Simulation summary

Σ35 (513)[11-2] symmetric tilt grain boundary in rock-salt HfN by DFT (r2SCAN) -> shortest Hf-Hf contact 3.04 Å, min. Hf-N interatomic distance, d_min 2.06 Å, shortest N-N contact 2.64 Å
(11-23) symmetric tilt grain boundary about the [1-100] axis in hcp Hf by DFT (r2SCAN) -> shortest Hf-Hf contact 2.82 Å
the (-121) twin boundary in monoclinic HfO2 by DFT (r2SCAN) -> minimum Hf-Hf separation 3.19 Å, minimum interatomic distance between Hf and O 1.94 Å, minimum O-O separation 2.33 Å